Calculated properties

PET-OMAD-S+D3(BJ) (machine-learned potential) predicts that monoclinic WAlO4 (space group C2/m) (remark: without LO-TO splitting) has a highest zone-center phonon of 876 cm-1.
PBEsol predicts that ilmenite-type ZnSnO3 (space group R-3) (+3% biaxial strain in the (0001) plane, other dimensions held) has a lowest optical phonon at the zone centre (negative if imaginary) of 86.76 cm⁻¹.